First-principles data

| Compound | Case | Functional | Remark | Segregation energy from the same sort of site in bulk CuAl$_{2}$ (negative if bound) at the most stable site [eV] |
|---|---|---|---|---|
| interstitial O at the Σ5 (310)[001] symmetric tilt grain boundary in θ-CuAl2 | number of solute atoms per unit GB area = 1.1 nm⁻² | RPBE | not checked against measurements; may include another fault beside the boundary | -0.17 |